Computed values

In the lab, Ti3SnC2 (P63/mmc) shows a Young's modulus of 245 GPa (312 MAX phase, polycrystal, 298 K, nanoindentation). 312 MAX phase Ti3SnC2 was studied in r2SCAN meta-GGA, where its modulus of rigidity (G) equals 123 GPa and its Young's modulus equals 297 GPa.